Calculated properties

At the DFT-r2SCAN level, a (110)-oriented tetragonal YAlSi surface in I41md, tetragonal (5.7 Å thick) shows a mean nearest-neighbour distance of 2.592 angstrom, a slab thickness d between the centres of the outermost atoms of 4.320 angstrom and a min. internuclear distance of 2.381 angstrom.